Within r2SCAN meta-GGA, ScMgRhGa intermetallic (space group F4̄3m, no. 216) is found to have a ΔH_f of -0.61 eV per atom.
La2CF (space group R3m) was studied in r2SCAN meta-GGA, where its DOS at E_F equals 0.46 per eV per atom.
L12 Au₃Pd was studied in r2SCAN meta-GGA, where its Pd 4d PDOS at E_F (states/eV/Pd atom) equals 0.23 and its Au 5d PDOS at E_F (states/eV/Au atom) equals 0.13.
Within r2SCAN meta-GGA, NbPt₈Al₂ intermetallic (space group C2/m, no. 12) is found to have a Drude plasma energy ħΩ_p of 2.99 eV, a r.m.s. Fermi speed of 2.92 ×10⁵ m/s, a λ × ρ_0 of 18.0 ×10⁻¹⁶ Ω m², a ħω_p,min of 2.43 eV, a maximum plasma energy ħω_p of 3.29 eV and a ρλ product along the best axis of 15.2 ×10⁻¹⁶ Ω m².
Rh₅Pt intermetallic (space group Amm2, no. 38) was studied in r2SCAN meta-GGA, where its μ_0M equals 0.25 T and its electron spin polarisation at ε_F equals 18 %.
Within r2SCAN meta-GGA, HfNbO4 (space group Cmmm) is found to have a convex hull distance ΔE_hull of 97 meV per atom, an E_coh per atom of 7.23 eV per atom, a ρ of 7.56 g/cm3 and an E_form (SOC) of -3.198 eV per atom.
Ca₃Fe₅Sn₃O₁₆ (calcium iron tin oxide) (space group Pm, no. 6) was studied in r2SCAN+U, where its nearest-neighbour bond length d(Fe–O) equals 1.97 Å, its nearest-neighbour bond length d(Sn–O) equals 2.02 Å and its nearest-neighbour bond length d(Ca–O) equals 2.35 Å.
KNaWBr₆ (potassium sodium tungsten bromide) (space group P3̄1c, no. 163) was studied in r2SCAN+U+rVV10 shifted to the HSE06 gap, where its n(0) equals 1.97, its optical permittivity ε_opt equals 3.89, its refractive index at 589 nm equals 2.06, its Δn(λ → ∞) equals 0.002, its Δn(589 nm) equals 0.137 and its direct absorption onset at α = 1 μm⁻¹ equals 1.38 eV.
Within r2SCAN+rVV10, Sr3Ag2Bi3 (space group Cmcm) is found to have a Re ε_r at 633 nm wavelength of 11 and an imaginary relative permittivity (2nk) at 633 nm of 12.
C26H38N4NiO4 (space group P-1) was studied in r2SCAN+rVV10, where its main component V_zz of the EFG tensor at Ni equals 8.05 ×10²¹ V/m², its η of the EFG at Ni equals 0.40, its Ni quadrupolar coupling constant C_Q (absolute value) equals 31.5 MHz and its highest nuclear quadrupole resonance frequency of nickel equals 16.2 MHz.
Tl2CuNiCl6 (space group I4/mmm) was studied in r2SCAN+U, where its μ_0M equals 0.050 T.
Within r2SCAN meta-GGA, ZrCu₂Al₄ intermetallic (space group P2₁/m, no. 11) is found to have a lightness (L*) of 79, a CIELAB a* of 0.00, a CIELAB yellow-blue coordinate b* of -2 and a C*_ab of 2.
LaCu₂AlSi (lanthanum copper aluminum silicide) (space group P4/nmm, no. 129) was studied in r2SCAN meta-GGA, where its mean Bader effective charge Q_B of La equals 1.51 e, its mean Bader effective charge Q_B of Cu equals -0.99 e, its mean Bader effective charge Q_B of Al equals 0.97 e and its mean Bader effective charge Q_B of Si equals -0.51 e.
SrLa₃Mn₄O₁₂ (strontium lanthanum manganese oxide) (space group Im3̄m, no. 229) was studied in r2SCAN+U, where its Drude plasma energy ħΩ_p equals 3.37 eV, its r.m.s. Fermi speed equals 8.24 ×10⁵ m/s, its λ × ρ_0 equals 36.0 ×10⁻¹⁶ Ω m² and its degree of transport spin polarisation equals 100 %.
Within r2SCAN meta-GGA, Ti₄Nb₄Mo intermetallic (space group I4/mmm, no. 139) is found to have a Nb quadrupolar coupling constant C_Q (absolute value) of 26.9 MHz, a highest nuclear quadrupole resonance frequency of niobium of 4.48 MHz, a main component V_zz of the EFG tensor at Mo of -1.74 ×10²¹ V/m², a η of the EFG at Mo of 0.00, a Mo quadrupolar coupling constant C_Q (absolute value) of 0.926 MHz and a highest nuclear quadrupole resonance frequency of molybdenum of 0.278 MHz.
Within r2SCAN meta-GGA, BaCu₂F₈ (barium copper fluoride) (space group I4̄, no. 82) is found to have a barium 5p occupation number per atom of 6.0, a barycentre of the filled part of the Ba 5p band referenced to the valence band edge E_v of -8.63 eV, a copper 3d occupation number per atom of 8.8, a barycentre of the filled part of the Cu 3d band referenced to the valence band edge E_v of -2.11 eV, a fluorine 2p occupation number per atom of 5.6 and a barycentre of the filled part of the F 2p band referenced to the valence band edge E_v of -2.01 eV.